{"formula": "zinc-blende GaAs", "sg": "F-43m", "case": "B on Ga's site next to a vacancy of As, charge +3, atom: As with 1 B at 2.05 Å and 3 Ga at 2.52 to 2.53 Å, 2.1 Å from the defect", "xc": "r2SCAN", "net Bader charge on As in the ground state [e]": -0.51, "Bader charge difference Δq of As (defective minus pristine crystal) [e]": 0.16}